transition-state theory on ωB97M-V//r²SCAN+rVV10 run on OH-terminated amorphous Al2O3 (7.2 OH nm⁻²), Mo(C6H6)2 adsorbed, simulation cell cross-section 1.11 nm² (remark: not checked against measurements; a structure isn't fully relaxed; one patch of a glass that a learned potential made; the slab has a lower form) finished: Arrhenius desorption activation energy of the intact molecule at 250 °C = 0.88 eV, log10 of the rate coefficient for molecular desorption in s⁻¹ at 150 °C = 6.0, log10 of the rate coefficient for molecular desorption in s⁻¹ at 250 °C = 8.0, log10 of the rate coefficient for molecular desorption in s⁻¹ at 350 °C = 9.4, log10 of the rate coefficient for molecular desorption in s⁻¹ at 450 °C = 10.3
transition-state theory on ωB97M-V//r²SCAN+rVV10 run on amorphous Si3N4 surface with 4.3 NH2 nm⁻² and 4.3 NH nm⁻², aniline adsorbed, simulation cell cross-section 1.16 nm² (remark: not checked against measurements; one patch of a glass that a learned potential made; the reference surface relaxed to a lower form; the slab has a lower form) finished: Arrhenius desorption activation energy of the intact molecule at 250 °C = 0.80 eV, log10 of the rate coefficient for molecular desorption in s⁻¹ at 150 °C = 7.6, log10 of the rate coefficient for molecular desorption in s⁻¹ at 250 °C = 9.4, log10 of the rate coefficient for molecular desorption in s⁻¹ at 350 °C = 10.7, log10 of the rate coefficient for molecular desorption in s⁻¹ at 450 °C = 11.5
transition-state theory on r²SCAN+rVV10 run on bare copper(111), (2,4-dimethylpentadienyl)(ethylcyclopentadienyl)ruthenium adsorbed, simulation cell cross-section 0.88 nm² (remark: crowded by its periodic images) finished: Arrhenius desorption activation energy of the intact molecule at 250 °C = 1.10 eV, log10(A_des / s⁻¹) for molecular desorption at 250 °C = 17.4, log10 of the rate coefficient for molecular desorption in s⁻¹ at 150 °C = 4.2, log10 of the rate coefficient for molecular desorption in s⁻¹ at 250 °C = 6.8, log10 of the rate coefficient for molecular desorption in s⁻¹ at 350 °C = 8.4, log10 of the rate coefficient for molecular desorption in s⁻¹ at 450 °C = 9.6
transition-state theory on optB88-vdW//r²SCAN+rVV10 run on bare W(110), (cyclopentadienyl)tris(dimethylamido)hafnium adsorbed on a full inhibitor layer of benzenethiol (bound by PhSH → C6H5* + S* + ½ H2; 2.0 per nm²), 1.48 nm² cell (remark: not checked against measurements; with estimated vibrations) finished: Arrhenius desorption activation energy of the intact molecule at 250 °C = 1.05 eV, log10 of the rate coefficient for molecular desorption in s⁻¹ at 150 °C = 6.6, log10 of the rate coefficient for molecular desorption in s⁻¹ at 250 °C = 9.0, log10 of the rate coefficient for molecular desorption in s⁻¹ at 350 °C = 10.6